First-principles data

Within WC, Cd substituting for Ga (site 3 of 3) in InGa5P6 (Pmm2) (1 in 10) (remark: doubtful: it includes the strain energy of another functional's geometry) is found to have a substitutional energy of 1.4 eV.
A tantalum-on-yttrium substitution (site 1 of 2) in cubic Y2O3 (Ia-3) (substitution level 1/16) was studied in DFT-LDA (remark: doubtful: it includes the strain energy of another functional's geometry), where its substitutional energy equals 5.0 eV.
A manganese-on-titanium substitution (site 1 of 3) in Ti5Si (Cmmm) (substitution level 1/30) was studied in MACE-MPA-0 (machine-learned potential) (remark: doubtful: it relaxed to a cell whose proportions differ from the given one's by over 8%), where its substitutional energy equals 0.3 eV.
Within MACE-MPA-0 (machine-learned potential), a bismuth-on-antimony substitution (9-fold site) in Pd2Sb (Cc) (substitution level 1/12) is found to have a substitutional energy of 0.7 eV.